Simulation summary

At the ωB97M-V//r2SCAN+rVV10 level, the reaction Si-H* + BuSH → Si-SBu* + H2 (BuSH = butanethiol) on Si(100)-(2×1), with one H on each dimer atom (1.18 nm² cell) (remark: not checked against measurements) shows an E(adsorbed products) − E(separated reactants) of -0.78 eV and an energy of the separated products relative to the separated reactants of -0.75 eV.
At the optB88-vdW//rev-vdW-DF2 level, SiBr2_ad → SiBr_ad + Br_ad on TiSi2(021) (C49 phase, Si termination, axes b > c > a) (remark: not checked against measurements) shows a reaction energy at infinite separation of the adsorbed species of -0.70 eV.
According to rev-vdW-DF2, the H-elimination step cyclo[C(CH2CH3)(SiH2)CHCHCHCH]* → cyclo[C(CH2CH3)(SiH)CHCHCHCH]* + H* on a NiSi(111) slab with Ni/Si termination (remark: not checked against measurements; the surface itself rearranges) has a reaction energy at infinite separation of the adsorbed species of -0.65 eV.
According to rev-vdW-DF2, dissociation of adsorbed SiBr2I2 into SiBrI2* and Br* on Si-terminated t-WSi2(112) (tetragonal) (remark: not checked against measurements; an adsorbate has partly split; a pose with a barely broken bond is lower) has a reaction energy at infinite separation of the adsorbed species of -1.18 eV.
At the HSE06-D3(BJ)//r2SCAN+rVV10 level, the reaction [C5H7O2]* + Ru(tmm)(CO)3 → [C5H7O2]Ru(tmm)(CO)2* + CO (Ru(tmm)(CO)3 = tricarbonyl(trimethylenemethane)ruthenium) at a full inhibitor layer of acetylacetone (enol) (bound by Hacac + OH* → C5H7O2* + H2O; 3.6 per nm²), less one molecule per cell, on OH-terminated amorphous Al2O3 (7.2 OH nm⁻²) (surface cell area 1.11 nm²) (remark: not checked against measurements; one patch of a glass that a learned potential made; the slab has a lower form) shows an E(adsorbed products) − E(separated reactants) of 0.79 eV and an energy of the separated products relative to the separated reactants of 0.93 eV.
According to rev-vdW-DF2//r2SCAN+rVV10, the reaction O-H* + AlHMe2 → O-AlHMe* + CH4 (AlHMe2 = hydridodimethylaluminium) on methylated a-SiO2 (SiOCH model) with 2.8 Si-CH3 and 1.4 OH per nm² (surface cell area 1.45 nm²) (remark: not checked against measurements; one patch of a glass that a learned potential made; the slab may have a lower form) has an E(adsorbed products) − E(separated reactants) of -2.16 eV, an energy of the separated products relative to the separated reactants of -2.00 eV and an energy required to desorb the gaseous product of 0.16 eV.
According to optB88-vdW//rev-vdW-DF2, the Langmuir–Hinshelwood step MoF6* + AlH2* → MoF5* + AlH2F* on Mo(110) (remark: this method puts whole depositions too far uphill; an adsorbed state has a lower form, perhaps behind a barrier) has a reaction energy at infinite separation of the adsorbed species of -2.59 eV.
According to rev-vdW-DF2, the surface reaction CH3CH2CH3_ads → CH3CH2CH2_ads + H_ads on HfN(100), Hf/N termination (remark: not checked against measurements; the program warned about an electronic state) has a reaction energy at infinite separation of the adsorbed species of -0.11 eV.
According to optB88-vdW//rev-vdW-DF2, the surface reaction C2(ad) → 2 C(ad) on the (Al,Rh)-terminated RhAl(110) slab (remark: not checked against measurements) has a reaction energy at infinite separation of the adsorbed species of 1.87 eV.
At the r2SCAN+rVV10//rev-vdW-DF2 level, Al(CH3)3(ads) → Al(CH3)2(ads) + CH3(ads) on mixed-terminated (Al/Ni) NiAl(110) (remark: this method puts whole depositions too far uphill) shows a reaction energy at infinite separation of the adsorbed species of -0.26 eV.
According to HSE06-D3(BJ)//r2SCAN+rVV10, the reaction SiH3* → SiH* + H2(g) (elimination from an adsorbed fragment; the group's H leaves with one of its own H atoms) at the two atoms of one dimer (Ge-SiH3 and Ge-H) on hydrogen-passivated (2×1) reconstruction of the silicon (001) surface, outside the reaction site (2.36 nm² supercell) (remark: not checked against measurements; other bonds change too) has an energy of reaction to the separated products of 1.97 eV, a surface reaction energy excluding product desorption of 1.88 eV and an energy of desorption of the gaseous product of 0.09 eV.
According to rev-vdW-DF2//r2SCAN+rVV10, the reaction HfCp(NMe2)3 → C11H22HfN3* + H* (by C-H scission; HfCp(NMe2)3 = (cyclopentadienyl)tris(dimethylamido)hafnium) at a full inhibitor layer of benzotriazole (bound by benzotriazole → C6H5N3*; 2.0 per nm²) on bare W(110) (1.48 nm² cell) (remark: not checked against measurements; a product has no bond to the surface, and might desorb) has an E(adsorbed products) − E(separated reactants) of -0.33 eV.
According to optB88-vdW//rev-vdW-DF2, the reaction CH3C(O)2CHC(CH3)O* + O* → CH3C(O)2CHC(CH2)O* + OH* on Rh(211) (remark: not checked against measurements) has a reaction energy at infinite separation of the adsorbed species of -0.55 eV.
At the rev-vdW-DF2 level, the reaction MoCp2* → Mo(Cp)* + (Cp)* on Mo/N-terminated β-Mo2N(001) (remark: this method puts whole depositions too far uphill) shows a reaction energy at infinite separation of the adsorbed species of 0.05 eV.
At the RPBE//rev-vdW-DF2 level, the reaction CH3C(CH2)C(CH2)(CH3)O* → dmbd* + O* on Ru(0001) (dmbd: 2,3-dimethylbutadiene) (remark: not checked against measurements) shows a reaction energy at infinite separation of the adsorbed species of -1.16 eV.
According to HSE06-D3(BJ)//r2SCAN+rVV10, the reaction P (adatom) + Si (top layer) → P (top layer) + Si (adatom) (an adatom's exchange into the top layer) on clean Si(001)-(2×1) under +3.0% biaxial strain (2.51 nm² supercell) (remark: not checked against measurements; a bare dimer is flat rather than buckled in some state; its electronic state is in doubt; on this stretched face a flat dimer may be lower) has a ΔrE of -0.28 eV.
At the r2SCAN+rVV10//rev-vdW-DF2 level, CH2NH2* decomposition to CH2* and NH2* over the Si-terminated (210) facet of TiSi (lattice parameters ordered b < c < a) (remark: not checked against measurements) shows a reaction energy at infinite separation of the adsorbed species of -0.63 eV.
According to r2SCAN+rVV10//rev-vdW-DF2, Ta(CH3)2NCl2_ad → Ta(CH3)2Cl2_ad + N_ad on TaN(10-11) (ε phase, N termination) (remark: this method puts whole depositions too far uphill) has a reaction energy at infinite separation of the adsorbed species of 0.42 eV.
At the r2SCAN+rVV10 level, the etch step *ReO3 + *F → ReO3F(g) (the Re is an adatom, and takes F from the terrace) on Re(0001) with 8.6 F per nm² on its terrace (1.05 nm² cell) (remark: not checked against measurements; other bonds change too) shows an E_rxn to the isolated products of 3.05 eV, a reaction energy excluding product desorption of 0.03 eV, a ΔE_des of the gaseous product of 3.02 eV and a desorption energy of the gaseous product relative to its most stable adsorbed state found of 2.54 eV.
At the rev-vdW-DF2 level, the reaction HCl* → Cl* + H* on Mo/Si-terminated tetragonal MoSi2(110) (remark: not checked against measurements) shows a reaction energy at infinite separation of the adsorbed species of -1.17 eV.
At the rev-vdW-DF2 level, the reaction CHNH* → CNH* + H* on Cu(111) (remark: not checked against measurements) shows a reaction energy at infinite separation of the adsorbed species of 0.13 eV.
At the RPBE//rev-vdW-DF2 level, CH2CCH2_ad → CH2CCH_ad + H_ad on RhSi(011) (MnP-type, Si-terminated, axes b < a < c) (remark: not checked against measurements) shows a reaction energy at infinite separation of the adsorbed species of 0.46 eV.
At the RPBE//rev-vdW-DF2 level, Si2Cl6* → 2 SiCl3* on Si-terminated NbSi2(10-12) (remark: not checked against measurements) shows a reaction energy at infinite separation of the adsorbed species of -0.58 eV.
According to optB88-vdW//rev-vdW-DF2, I atom transfer from adsorbed SiH2I2 to the Si-terminated TaSi2(10-12) surface, leaving SiH2I* (remark: not checked against measurements; the surface itself rearranges) has a reaction energy at infinite separation of the adsorbed species of -0.91 eV.